We ran ωB97M-V//ωB97X-D3(BJ) on the gas-phase dissociative ionization e⁻ + Cu(acac)(C2H4) → Cu(acac) + C2H4⁺ + 2 e⁻ (acac: acetylacetonato) (remark: not checked against measurements) and found that its minimum energy thermochemically required for the reaction at 0 K is 11.73 eV.